DFT results

1. ScCeSb (I4/mmm): r2SCAN+rVV10 DOS at the Fermi level 0.66 per eV per atom
2. NiCrP2O8 (P2_1/m): r2SCAN+U magnitude of the Cr quadrupole coupling constant 21.7 MHz, max. NQR freq. (Cr) 11.7 MHz